DFT results

MoN (molybdenum mononitride) (space group P6_3/mmc) was studied in DFT-PBEsol, where its lattice constant a equals 2.833 Å, its lattice constant c equals 11.31 Å, its density equals 9.291 g/cm³, its mean distance to the nearest neighbour equals 2.147 Å and its mean distance from Mo to its 6 nearest neighbours equals 2.162 Å. Experimentally, MoN (hexagonal) has a density of 9.18 g/cm³ (theoretical (full) density). Within PBE+D3(BJ), a nanosheet of ScSbSeTe2 (double layer, interlayer rotation 180°, Te at the Sc top site) is found to have a binding energy of the two layers of 0.410 J/m². alpha-cobalt metal (space group P6_3/mmc) was studied in DFT-r2SCAN, where its magnetic moment equals 1.74 μB per atom. In experiments on it, the saturation moment per atom is 1.715 μB (hcp, 0 K). A nanosheet of HfSTe (double layer, interlayer rotation 180°, S at the Hf top site) was studied in DFT (LDA) (remark: doubtful), where its work function equals 4.90 eV.